{"formula": "ZrNi6Ge6", "sg": "P-31m, trigonal", "case": "substitutional Al on the Ge site (Al_Ge) (site 2 of 3), 1 of 18 replaced", "xc": "hybrid DFT (HSE06)", "density of states N(E) averaged over approximately EF ± 0.4 eV [states/eV per atom]": 0.432}
{"formula": "Sr3Bi2O", "sg": "Cmcm", "xc": "hybrid DFT (HSE06)", "density of states N(E) averaged over approximately EF ± 0.4 eV [states/eV per atom]": 0.145}
{"formula": "PtPdSi", "sg": "Pm", "case": "Ge substituting for Si (site 3 of 3), 1 in 12", "xc": "DFT (r2SCAN)", "density of states N(E) averaged over approximately EF ± 0.4 eV [states/eV per atom]": 0.207}
{"formula": "PtSeTe", "sg": "P3m1, trigonal", "xc": "DFT (r2SCAN)", "density of states N(E) averaged over approximately EF ± 0.4 eV [states/eV per atom]": 0.340}
{"formula": "Ba2AuIn4Ge3", "sg": "P-4m2, tetragonal", "case": "neutral In-on-Ba antisite defect (In_Ba), 30-atom simulation cell", "xc": "hybrid DFT (HSE06)", "density of states N(E) averaged over approximately EF ± 0.4 eV [states/eV per atom]": 0.319}
{"formula": "CdSiAs2", "sg": "P-4m2, tetragonal", "case": "neutral vacant As site (Va_As), 32-atom simulation cell", "xc": "hybrid DFT (HSE06)", "density of states N(E) averaged over approximately EF ± 0.4 eV [states/eV per atom]": 0.153}
{"formula": "Sc4Pt2PdAg", "sg": "R-3m, rhombohedral", "case": "substitutional Hf on the Sc site (Hf_Sc) (8-fold site), 1 of 16 replaced", "xc": "r2SCAN+SOC", "density of states N(E) averaged over approximately EF ± 0.4 eV [states/eV per atom]": 0.636}
{"formula": "PtSSe", "sg": "P3m1, trigonal", "xc": "rev-vdW-DF2", "density of states N(E) averaged over approximately EF ± 0.4 eV [states/eV per atom]": 0.242}
{"formula": "Ba2Pd6AlB", "sg": "C2/m, monoclinic", "xc": "DFT (PBEsol)", "density of states N(E) averaged over approximately EF ± 0.4 eV [states/eV per atom]": 0.383}
{"formula": "Zr2Ti4CrN7", "sg": "I4/mmm, tetragonal", "case": "substitutional vanadium on the Ti site (site 2 of 2), dopant: V, 25%", "xc": "DFT (r2SCAN)", "remark": "not the ground state", "density of states N(E) averaged over approximately EF ± 0.4 eV [states/eV per atom]": 0.408, "spin polarization around the Fermi energy [%]": 12.69, "net spin magnetisation per cell [Bohr magnetons]": 4.183, "maximum spin magnetic moment on a single atom [Bohr magnetons]": 2.569}
{"formula": "Ti2Co3NiAl10", "sg": "Amm2", "xc": "rMS-RPBEl", "density of states N(E) averaged over approximately EF ± 0.4 eV [states/eV per atom]": 0.423}
{"formula": "TiTaRu6", "sg": "P4/mmm, tetragonal", "case": "neutral vacant Ta site (Va_Ta), 32-atom simulation cell", "xc": "r2SCAN+SOC", "density of states N(E) averaged over approximately EF ± 0.4 eV [states/eV per atom]": 1.190}